Q: What does RPBE give for interstitial H at the Σ11 (113)[1-10] symmetric tilt grain boundary in L12 Al3Sc (solute coverage of one atom per 1.11 nm²) (remark: not checked against measurements)?
A: The segregation energy at the most stable site, relative to an interstitial site in bulk Al3Sc (negative = favourable) is -0.73 eV.

Q: What does DFT-PBEsol give for interstitial O at the coincidence interface of Al3Sc(111) with Si-terminated 3C-SiC(111) (interfacial solute density of one atom per 1.16 nm², 4:13 surface cells in coincidence at 13.9°, SiC side strained by 4.1% and 4.1%) (remark: not checked against measurements; an idealized interface, with no sites tried inside the SiC)?
A: The segregation energy at the most stable site, relative to an interstitial site in bulk Al3Sc (negative = favourable) is -1.32 eV.

Q: What does DFT (r2SCAN) give for interstitial H at the Al3Sc(111)/Ti(0001) coincidence interface (energetically preferred interstitial position, 0.87 nm² per solute atom, surface-cell ratio 1:4, rotation angle 0°, -1.6% and -1.6% strain applied to Ti) (remark: not checked against measurements; an idealized interface, with no sites tried inside the Ti)?
A: The ΔE_seg (bulk interstitial reference in Al3Sc, negative = segregation favored) is -1.48 eV.

Q: What does DFT (r2SCAN) give for B occupying an interstitial site at the coincidence boundary between Al3Sc(111) and N-terminated TiN(111) (interfacial solute density of one atom per 0.87 nm², 1:4 surface cells in coincidence at 0°, TiN side strained by -3.4% and -3.4%) (remark: not checked against measurements; an idealized interface, with no sites tried inside the TiN)?
A: The segregation energy at the most stable site, relative to an interstitial site in bulk Al3Sc (negative = favourable) is 0.12 eV.

Q: What does DFT (r2SCAN) give for interstitial F at the metastable form of the coincidence interface of Al3Sc(111) with N-terminated wurtzite AlN(000-1) (minimum-energy interstitial site, 1 solute atom/1.16 nm², supercell matching 4:13 surface cells, rotation θ = 13.9°, ε(AlN) = 3.2%, 3.2%) (remark: not checked against measurements; an idealized interface, with no sites tried inside the AlN; the clean interface may be only metastable)?
A: The ΔE_seg (bulk interstitial reference in Al3Sc, negative = segregation favored) is -2.63 eV.

Q: What does DFT (r2SCAN) give for C in an interstitial site at the commensurate Al3Sc(111)/low-quartz SiO2(0001) interface with O termination on the SiO2 side (interfacial solute density of one atom per 0.87 nm², 3:4 surface cells in coincidence at 30°, SiO2 side strained by 1.7% and 1.7%) (remark: not checked against measurements; an idealized interface, with no sites tried inside the SiO2; the partner has distorted; a lower structure may exist)?
A: The segregation energy at the most stable site, relative to an interstitial site in bulk Al3Sc (negative = favourable) is -1.42 eV.

Task: estimate the DFT (r2SCAN) result for fluorine interstitial at the coincident-site interface joining Al3Sc(111) to the Ta-terminated WC-type TaN(0001) face (interfacial solute density of one atom per 0.87 nm², 1:4 surface cells in coincidence at 0°, TaN side strained by -1.6% and -1.6%) (remark: not checked against measurements; an idealized interface, with no sites tried inside the TaN).
Answer: segregation energy at the most stable site, relative to an interstitial site in bulk Al3Sc (negative = favourable) -0.29 eV

Q: What does r²SCAN+rVV10 give for interstitial C at the coincidence interface of Al3Sc(111) with two sheets of graphene (most stable interstitial site, one solute atom per 0.87 nm², matched at 3:16 surface cells, rotated by 30°, graphene strained by 1.8% and 1.8%) (remark: not checked against measurements; an idealized interface, with no sites tried inside the graphene)?
A: The ΔE_seg (bulk interstitial reference in Al3Sc, negative = segregation favored) is -0.64 eV.